First-principles data

Q: What does rVV10 give for orthorhombic V$_{4}$TeSe (Imma, no. 74)?
A: The D(E) averaged from about 0.4 eV below to about 0.4 eV above E$_{F}$ is 0.880 states/eV per atom, the Γ-point frequency of the computational cell's topmost phonon branch is 311.6 cm-1 and the formation energy referenced to the P4/nmm phases of V$_{2}$Se and V$_{2}$Te is -1.801 meV/atom.

Q: What does PBEsol+SOC give for orthorhombic GdYMn$_{2}$Fe$_{2}$Si$_{4}$ (C222, no. 21)?
A: The D(E) averaged from about 0.4 eV below to about 0.4 eV above E$_{F}$ is 0.680 states/eV per atom, the largest on-site spin moment is 6.749 μ_B, the maximum magnitude of the site-projected orbital moment is 0.037 μ_B and the formation energy referenced to the I$\bar{4}$m2 phases of YMnFeSi$_{2}$ and GdMnFeSi$_{2}$ is 0.081 meV/atom.

Task: estimate the HSE06 result for Zr2HfNbSe8 (C2/m) (+2% biaxial strain in the (100) plane).
Answer: D(E) averaged from about 0.4 eV below to about 0.4 eV above E$_{F}$ 0.307 states/eV per atom

Q: What does r2SCAN give for tetragonal MgInZr$_{8}$Ag$_{2}$ (I4/mmm, no. 139)?
A: The D(E) averaged from about 0.4 eV below to about 0.4 eV above E$_{F}$ is 0.801 states/eV per atom.

Task: estimate the optB88-vdW result for orthorhombic SrIrGe$_{3}$ (Fmm2, no. 42).
Answer: D(E) averaged from about 0.4 eV below to about 0.4 eV above E$_{F}$ 0.385 states/eV per atom

Q: What does rev-vdW-DF2 give for orthorhombic W$_{3}$Ta$_{8}$Mo (Immm, no. 71)?
A: The D(E) averaged from about 0.4 eV below to about 0.4 eV above E$_{F}$ is 0.959 states/eV per atom.

Task: estimate the HSE12s result for CoCu7 (Fmmm).
Answer: D(E) averaged from about 0.4 eV below to about 0.4 eV above E$_{F}$ 0.240 states/eV per atom and largest on-site spin moment 2.058 μ_B

Task: estimate the HSE06 result for Ba2NiSbO6 (Fm-3m).
Answer: D(E) averaged from about 0.4 eV below to about 0.4 eV above E$_{F}$ 0.131 states/eV per atom

Q: What does LDA (VWN) give for L10 MnNi (P4/mmm, no. 123)?
A: The D(E) averaged from about 0.4 eV below to about 0.4 eV above E$_{F}$ is 1.060 states/eV per atom and the largest on-site spin moment is 2.943 μ_B.

Q: What does HSE03+SOC give for rhombohedral HfW$_{2}$N$_{3}$ (R32, no. 155)?
A: The D(E) averaged from about 0.4 eV below to about 0.4 eV above E$_{F}$ is 0.306 states/eV per atom.

Q: What does mBEEF give for monoclinic NiCu$_{2}$Ag$_{2}$ (Cm, no. 8)?
A: The D(E) averaged from about 0.4 eV below to about 0.4 eV above E$_{F}$ is 0.519 states/eV per atom and the formation energy referenced to the I4/m phases of NiCu$_{4}$ and NiAg$_{4}$ is 76.69 meV/atom.

Task: estimate the WC result for monoclinic Ti$_{2}$Mg (C2/m, no. 12) (remark: doubtful: the average over energy may be far from the value at the Fermi level itself, and can even change the other way).
Answer: D(E) averaged from about 0.4 eV below to about 0.4 eV above E$_{F}$ 0.757 states/eV per atom